First-principles data

We ran DFT-PBEsol on W replacing Ti at the (011) twin boundary of C54-type TiSi2 (areal solute density 0.88 atoms/nm², lattice parameters ordered a < b < c) (remark: not checked against measurements; the solute's site lies off the boundary plane) and found that its segregation energy at the most favorable site relative to the corresponding bulk TiSi2 site, negative if segregating is 0.09 eV.